1. YHfN2(11-20) (R-3m, #166), 8.2 Å thick layer: HSE06 hybrid DFT density of states within about 0.2 eV of the Fermi level 0.374 states/eV per atom
2. HfMn3Pt12 (P4/mmm, #123), neutral platinum vacancy (site 2 of 5), supercell size: 32 atoms: PBEsol+DMFT largest lasting moment of a d shell in the paramagnet 4.019 μB, largest instantaneous moment of a d shell 4.123 μB